First-principles data

| crystal | symmetry | system | method | remark | result |
|---|---|---|---|---|---|
| α-cristobalite SiO2(101) with 4.9 single silanols per nm² | - | Sb atom (in C2H5OSb; bonded to O, and to O of the surface) of the adsorbed product of the step O-Sb(OEt)2* + H → O-Sb(OEt)* + EtOH (earlier: Sb(OEt)3 binds at O-H and loses OEt as EtOH), coverage 0.61 per nm² | PBEsol ΔSCF on r2SCAN+rVV10 geometries | not checked against measurements; the product may have lower forms; less sure, as electrons probably drifted into a level that the hole pulls down; about the mean of a spin-split line | core-level Sb 3d5/2 binding-energy shift (relative to Sb bonded to 3 O in gaseous Sb(OEt)3) -0.27 eV |
| monoclinic HfO₂ | P2₁/c | pair made of W substituting for Hf and Sc substituting for Hf (W_{Hf}–Sc_{Hf}), charge 0, spin 1/2, about C1 symmetry, nucleus: O with 1 W at 1.92 Å and 2 Hf at 2.15 to 2.18 Å, 1.92 Å from the atom with the most spin | r2SCAN on HSE06 geometries | in a test radical the isotropic part was over 25% off the all-electron value | isotropic part of the ¹⁷O hyperfine tensor -0.29 MHz; electron–nuclear dipolar coupling constant T for ¹⁷O (A∥ = A_iso + 2T) -5.56 MHz |